formula  space group  case  experiment  functional  result
TlPO2F2  Cmcm  -  -  r2SCAN+rVV10  mass per unit volume 5.23 g/cc; E_compound − E_competing phases 38 meV per atom; energy of cohesion 4.53 eV atom⁻¹
Ta3SbSe6  P6322  -  -  r²SCAN  mass per unit volume 8.22 g/cc; E_compound − E_competing phases 105 meV per atom; energy of cohesion 4.90 eV atom⁻¹; DOS at the Fermi level 0.08 per eV per atom
Ta2NiAl3  R-3m  -  -  r²SCAN  mass per unit volume 9.50 g/cc; E_compound − E_competing phases 11 meV per atom; energy of cohesion 5.74 eV atom⁻¹; DOS at the Fermi level 0.47 per eV per atom
BaSiP2  I-42d  -  -  r2SCAN+rVV10  mass per unit volume 3.87 g/cc; E_compound − E_competing phases 38 meV per atom; energy of cohesion 4.39 eV atom⁻¹
NaLi2Ga4SbTe6  P1  -  -  r²SCAN  mass per unit volume 4.62 g/cc; E_compound − E_competing phases 25 meV per atom; energy of cohesion 2.91 eV atom⁻¹
Cs6Pd3C4  R-3  -  -  r²SCAN  mass per unit volume 5.06 g/cc; E_compound − E_competing phases 54 meV per atom; energy of cohesion 3.60 eV atom⁻¹
GdCu8Cd3GaGe3Te4Se12  Pm  -  -  r²SCAN  mass per unit volume 5.84 g/cc; E_compound − E_competing phases 53 meV per atom; energy of cohesion 3.36 eV atom⁻¹
La2Zn2O5  Pnma  -  -  r²SCAN  mass per unit volume 6.49 g/cc; E_compound − E_competing phases 52 meV per atom; energy of cohesion 5.50 eV atom⁻¹
La2CuRhO6  P21/c  -  -  r²SCAN  mass per unit volume 7.34 g/cc; E_compound − E_competing phases 0 meV per atom; energy of cohesion 5.75 eV atom⁻¹
Mg3BeTe4  I-42m  -  -  r²SCAN  mass per unit volume 4.01 g/cc; E_compound − E_competing phases 30 meV per atom; energy of cohesion 3.13 eV atom⁻¹
MnPd5Cd4  P2/m  -  -  r²SCAN  mass per unit volume 10.41 g/cc; E_compound − E_competing phases 18 meV per atom; energy of cohesion 3.26 eV atom⁻¹; DOS at the Fermi level 0.23 per eV per atom
InSeCl  P2_1/c  -  InSeCl (CdCl2 type, R-3m): density 4.52 g/cm³ (experimental density, not X-ray)  r2SCAN+rVV10  mass per unit volume 4.79 g/cc; E_compound − E_competing phases -21 meV per atom; energy of cohesion 3.26 eV atom⁻¹
Fe4Ir3Al  Immm  -  -  r²SCAN  mass per unit volume 13.04 g/cc; E_compound − E_competing phases 24 meV per atom; energy of cohesion 5.83 eV atom⁻¹; DOS at the Fermi level 0.38 per eV per atom
Mg25Al2O28  R-3m  -  -  r²SCAN  mass per unit volume 3.59 g/cc; E_compound − E_competing phases 16 meV per atom; energy of cohesion 5.35 eV atom⁻¹
TaFeB  P-62m  -  -  r²SCAN  mass per unit volume 12.49 g/cc; energy of cohesion 6.84 eV atom⁻¹; DOS at the Fermi level 0.392 per eV per atom
Hf5Ni15C  P63mc  no spin  -  r²SCAN  mass per unit volume 11.41 g/cc; energy of cohesion 5.61 eV atom⁻¹; DOS at the Fermi level 0.262 per eV per atom
InTiMo2O6  Amm2  -  -  r2SCAN0  mass per unit volume 5.22 g/cc
Sr2Au2O7  Imma  -  -  r²SCAN  mass per unit volume 7.64 g/cc; E_compound − E_competing phases 200 meV per atom; energy of cohesion 3.92 eV atom⁻¹
CaAlBO4  I-4  -  -  r²SCAN  mass per unit volume 2.89 g/cc; E_compound − E_competing phases 62 meV per atom; energy of cohesion 6.39 eV atom⁻¹
Li2CdTiTe4  I-42m  -  -  r2SCAN+rVV10  mass per unit volume 4.52 g/cc; E_compound − E_competing phases 117 meV per atom; energy of cohesion 3.20 eV atom⁻¹
Pd2AuAs6  Pca2_1  -  -  r²SCAN  mass per unit volume 8.37 g/cc; energy of cohesion 3.43 eV atom⁻¹; DOS at the Fermi level 0.253 per eV per atom
HgCd2F6  P-3m1  -  -  r2SCAN+rVV10  mass per unit volume 7.51 g/cc; E_compound − E_competing phases 5 meV per atom; energy of cohesion 3.20 eV atom⁻¹
Pd7Al12  P3m1  -  -  r²SCAN  mass per unit volume 5.68 g/cc; E_compound − E_competing phases 45 meV per atom; energy of cohesion 4.48 eV atom⁻¹; DOS at the Fermi level 0.27 per eV per atom
MnFeSi  P-62m  -  -  r²SCAN  mass per unit volume 6.36 g/cc; E_compound − E_competing phases 12 meV per atom; energy of cohesion 4.53 eV atom⁻¹; DOS at the Fermi level 0.52 per eV per atom
ZrGe2  Cmcm  -  -  r²SCAN  mass per unit volume 7.17 g/cc; energy of cohesion 5.11 eV atom⁻¹; DOS at the Fermi level 0.259 per eV per atom
RbK3Lu3HfO7N  Pmn2_1  -  -  r²SCAN  mass per unit volume 6.98 g/cc; E_compound − E_competing phases 29 meV per atom; energy of cohesion 5.71 eV atom⁻¹
Bi2Ti5O4  I4/mmm  -  -  r²SCAN  mass per unit volume 6.68 g/cc; E_compound − E_competing phases 129 meV per atom; energy of cohesion 5.53 eV atom⁻¹; DOS at the Fermi level 0.46 per eV per atom
ZrNi4Sn  F-43m  -  -  r²SCAN  mass per unit volume 9.11 g/cc; E_compound − E_competing phases 29 meV per atom; energy of cohesion 4.95 eV atom⁻¹; DOS at the Fermi level 0.83 per eV per atom
Ga2Cr7Te16  R-3m  -  -  r2SCAN+rVV10  mass per unit volume 6.22 g/cc; energy of cohesion 3.21 eV atom⁻¹; DOS at the Fermi level 0.214 per eV per atom
CsLi17Nb18O36  Pm  -  -  r²SCAN  mass per unit volume 5.71 g/cc; E_compound − E_competing phases 29 meV per atom; energy of cohesion 5.97 eV atom⁻¹
Pt2Ge3  Pnma  -  -  r²SCAN  mass per unit volume 11.46 g/cc; E_compound − E_competing phases -26 meV per atom; energy of cohesion 5.00 eV atom⁻¹; DOS at the Fermi level 0.22 per eV per atom
Zr16PbC8BiTe6  Amm2  -  -  r²SCAN  mass per unit volume 7.75 g/cc; E_compound − E_competing phases 27 meV per atom; energy of cohesion 6.29 eV atom⁻¹; DOS at the Fermi level 0.26 per eV per atom